{"compound": "Na2TlPO4", "space_group": "I-42m", "system": "(100) facet, 5.6 Å thick", "method": "HSE06", "calculated band gap [eV]": 4.41}